First-principles data

Within r2SCAN, heavily P-doped 4H-SiC (P6_3mc) with 2.78% substitution on the C sublattice (1.3×10²¹ cm⁻³) (neutral impurity under periodic boundary conditions, hexagonal-layer site surrounded by 4 Si, site-symmetry group 3m, cell held at the undoped r2SCAN lattice, without spin-orbit coupling) (remark: not checked against measurements; another form is close in energy, and other methods may prefer it) is found to have an E_F − E_C (undoped host with the same number of electrons in jellium) of 0.379 eV. SnO2 (P42/mnm) with F on 2.08% of the O sites (1.1×10²¹ cm⁻³) (periodic array of neutral dopants, at the undoped r2SCAN lattice, no spin-orbit coupling) was studied in LAK on r2SCAN geometries (remark: not checked against measurements), where its Fermi level relative to the conduction band minimum equals 1.230 eV. Within LAK on r2SCAN geometries, heavily doped Ge (Fd-3m) with As substituting for 0.463% of the host atoms (2.0×10²⁰ cm⁻³) (regularly spaced neutral dopants, constrained to the pristine r2SCAN cell, no SO coupling, CBM assigned to the L point) (remark: not checked against measurements) is found to have an ε_F − ε_c for rigid undoped-host bands at matched electron concentration of 0.194 eV and a rigid-band density of states at the Fermi level of the undoped host at the same electron concentration of 1.6e+21 per eV per cm³. β-Ga2O3 (C2/m) with H on 2.78% of the O sites (1.6×10²¹ cm⁻³) (periodic array of neutral dopants, site beside 3 Ga (1 of them tetrahedral), at the undoped r2SCAN lattice, site symmetry m, no spin-orbit coupling) was studied in HSE06 on r2SCAN geometries (remark: not checked against measurements; another form is close in energy, and other methods may prefer it), where its ε_F − ε_c for rigid undoped-host bands at matched electron concentration equals 1.371 eV and its rigid-band density of states at the Fermi level of the undoped host at the same electron concentration equals 2.2e+21 per eV per cm³. β-Ga2O3 (C2/m) with Zr on 8.33% of the Ga sites (3.2×10²¹ cm⁻³) (periodic array of neutral dopants, site beside 6 O, at the undoped r2SCAN lattice, no spin-orbit coupling) was studied in r2SCAN (remark: not checked against measurements), where its ε_F − ε_c for rigid undoped-host bands at matched electron concentration equals 1.895 eV and its rigid-band density of states at the Fermi level of the undoped host at the same electron concentration equals 3.6e+21 per eV per cm³. heavily doped InP (F-43m) with 1.56% substitution of P by Te ([Te] = 3.1×10²⁰ cm⁻³) (periodic doping, neutral charge state, lattice vectors held at pristine r2SCAN+rVV10 values, SOC off) was studied in r2SCAN (remark: not checked against measurements; the sampled k-points may miss some valleys), where its Fermi level relative to the conduction band minimum equals 0.812 eV. Te-doped 3C-SiC (F-43m, 4.5×10²⁰ cm⁻³, 0.926% of Si sites substituted) (periodic dopants in charge state q = 0, undoped lattice parameters from r2SCAN, w/o SOC) was studied in TASK on r2SCAN geometries (remark: not checked against measurements), where its ε_F − ε_c for rigid undoped-host bands at matched electron concentration equals 0.501 eV and its rigid-band density of states at the Fermi level of the undoped host at the same electron concentration equals 2.9e+21 per eV per cm³. Within HSE06 on r2SCAN geometries, ZnO (P63mc) with B on 2.78% of the Zn sites (1.2×10²¹ cm⁻³) (periodic array of neutral dopants, at the undoped r2SCAN lattice, no spin-orbit coupling) (remark: not checked against measurements) is found to have an ε_F − ε_c for rigid undoped-host bands at matched electron concentration of 1.175 eV and a rigid-band density of states at the Fermi level of the undoped host at the same electron concentration of 1.9e+21 per eV per cm³. Sn-doped InGaZnO4 (R3m, 25% of Ga sites substituted, 3.1×10²¹ cm⁻³) (ordered uncharged dopants in a crystal with separate gallium and zinc layers, r2SCAN-optimized lattice of the undoped material, spin-orbit effects ignored) was studied in TASK on r2SCAN geometries (remark: not checked against measurements), where its ε_F − ε_c for rigid undoped-host bands at matched electron concentration equals 1.899 eV and its rigid-band density of states at the Fermi level of the undoped host at the same electron concentration equals 3.3e+21 per eV per cm³. GaAs (F-43m) with Se on 6.25% of the As sites (1.4×10²¹ cm⁻³) (periodic array of neutral dopants, at the undoped r2SCAN lattice, no spin-orbit coupling) was studied in r2SCAN (remark: not checked against measurements; the Fermi level is uncertain; the sampled k-points may miss some valleys), where its Fermi level relative to the conduction band minimum equals 0.921 eV. Within LAK on r2SCAN geometries, Ge (Fd-3m) with P on 1.85% of the Ge sites (8.1×10²⁰ cm⁻³) (periodic array of neutral dopants, at the undoped r2SCAN lattice, no spin-orbit coupling, conduction band edge taken at L) (remark: not checked against measurements; the Fermi level is uncertain; the sampled k-points may miss some valleys) is found to have a Fermi level relative to the conduction band minimum of 0.429 eV. Within TASK on r2SCAN geometries, hexagonal GaN (P63mc) with Sn substituting for 2.78% of the Ga atoms (1.2×10²¹ cm⁻³) (periodic dopants in charge state q = 0, undoped lattice parameters from r2SCAN, w/o SOC) (remark: not checked against measurements) is found to have an E_F − E_C (undoped host with the same number of electrons in jellium) of 1.334 eV. Within TASK on r2SCAN geometries, InGaZnO4 (R3m) with Si on 25% of the Ga sites (3.1×10²¹ cm⁻³) (crystal with Ga and Zn in separate layers, periodic array of neutral dopants, at the undoped r2SCAN lattice, no spin-orbit coupling) (remark: not checked against measurements) is found to have an E_F − E_C (undoped host with the same number of electrons in jellium) of 1.933 eV. Within r2SCAN, hexagonal ZnO (P63mc) with La substituting for 6.25% of the Zn atoms (2.6×10²¹ cm⁻³) (periodic dopants in charge state q = 0, undoped lattice parameters from r2SCAN, w/o SOC) (remark: not checked against measurements) is found to have an E_F − E_C (undoped host with the same number of electrons in jellium) of 1.785 eV. Within TASK on r2SCAN geometries, phosphorus-doped SnO2 (space group P42/mnm) with 4.17% of the tin substituted (1.1×10²¹ dopant atoms/cm³) (periodic dopants in charge state q = 0, undoped lattice parameters from r2SCAN, w/o SOC) (remark: not checked against measurements) is found to have a Fermi level relative to the conduction band minimum of 1.234 eV. Si (Fd-3m) with Bi on 3.12% of the Si sites (1.5×10²¹ cm⁻³) (periodic array of neutral dopants, at the undoped r2SCAN lattice, no spin-orbit coupling) was studied in LAK on r2SCAN geometries (remark: not checked against measurements), where its E_F − E_C (undoped host with the same number of electrons in jellium) equals 0.341 eV.